Simulation summary

Nb3Ge(110) [Pm-3n] on a Sr3P2O8(01-12) [R-3m] substrate was studied in r2SCAN+rVV10 (remark: this method failed a lab check: work of separation), where its work per unit area to separate the interface into two free surfaces equals 1.58 J/m².

Ca2Ta2O7(110) [Fd-3m] on a GeTe(11-20) [R3m] substrate, fit 2 was studied in r2SCAN+rVV10, where its work per unit area to separate the interface into two free surfaces equals 0.404 J/m², its d_min (film–substrate) equals 1.91 Å and its interface dipole equals -0.903 eV.

Within r2SCAN+rVV10, C2/c Nb2O5(100) on Cmcm MgTi2O5(001) is found to have a work per unit area to separate the interface into two free surfaces of 1.26 J/m², a d_min (film–substrate) of 2.01 Å and an interface dipole of 2.30 eV.

CoSi(110) [P213] on a La2Zr2O7(110) [Fd-3m] substrate was studied in r2SCAN+rVV10 (remark: this method failed a lab check: work of separation), where its work per unit area to separate the interface into two free surfaces equals 1.00 J/m².

Pm-3m TbHg(110) on P-6m2 MoC(11-20), fit 3 was studied in r2SCAN+rVV10, where its work per unit area to separate the interface into two free surfaces equals 3.57 J/m², its d_min (film–substrate) equals 2.33 Å and its CPD equals -0.633 eV.

Within r2SCAN+rVV10, Fm-3m TiN(100) on F-43m BeTe(100) (remark: this method failed a lab check: work of separation) is found to have a work per unit area to separate the interface into two free surfaces of 1.17 J/m².

SnO(001) [P4/nmm] on a BaSnO3(100) [Pm-3m] substrate was studied in r2SCAN+rVV10, where its work per unit area to separate the interface into two free surfaces equals 0.810 J/m², its d_min (film–substrate) equals 2.25 Å and its interface dipole equals -0.00273 eV.

Rb2Se(111) [Fm-3m] on a ZrO2(111) [Fm-3m] substrate, fit 2 was studied in r2SCAN+rVV10, where its work per unit area to separate the interface into two free surfaces equals 0.214 J/m², its d_min (film–substrate) equals 2.98 Å and its interface dipole equals -0.565 eV.

Within r2SCAN+rVV10, TiN(100) [Fm-3m] on a Cs2HgO2(001) [I4/mmm] substrate (remark: this method failed a lab check: work of separation) is found to have a work per unit area to separate the interface into two free surfaces of 1.45 J/m².

Na(110) [Im-3m] on a SmRh(110) [Pm-3m] substrate, fit 2 was studied in r2SCAN+rVV10, where its work per unit area to separate the interface into two free surfaces equals 1.02 J/m², its d_min (film–substrate) equals 2.86 Å and its CPD equals -0.548 eV.

Li2O(111) [Fm-3m] on a Ge2Sb2Te5(0001) [P-3m1] substrate was studied in r2SCAN+rVV10, where its work per unit area to separate the interface into two free surfaces equals 0.296 J/m², its d_min (film–substrate) equals 2.87 Å and its interface dipole equals -0.534 eV.

Within r2SCAN+rVV10, Sn(101) [I41/amd] on a Ni2In3(10-10) [P-3m1] substrate, fit 4 is found to have a work per unit area to separate the interface into two free surfaces of 2.01 J/m², a d_min (film–substrate) of 2.59 Å and a CPD of 0.141 eV.

Ni(100) [Fm-3m] on a SrHg(100) [Pm-3m] substrate was studied in r2SCAN+rVV10, where its work per unit area to separate the interface into two free surfaces equals 2.58 J/m², its d_min (film–substrate) equals 2.47 Å and its CPD equals 1.15 eV.

Within r2SCAN+rVV10, NaScO2(0001) [R-3m] on a Si(110) [Fd-3m] substrate, fit 3 is found to have a work per unit area to separate the interface into two free surfaces of 0.545 J/m², a d_min (film–substrate) of 2.94 Å and an interface dipole of -3.27 eV.

Fm-3m Pt(110) on P-3m1 ZrTe2(0001) was studied in r2SCAN+rVV10, where its work per unit area to separate the interface into two free surfaces equals 1.50 J/m², its d_min (film–substrate) equals 2.51 Å and its CPD equals 0.417 eV.

Within r2SCAN+rVV10, Ag(100) [Fm-3m] on a HfGe2(010) [Cmcm] substrate, fit 3 is found to have a work per unit area to separate the interface into two free surfaces of 2.13 J/m², a d_min (film–substrate) of 2.76 Å and a CPD of 0.502 eV.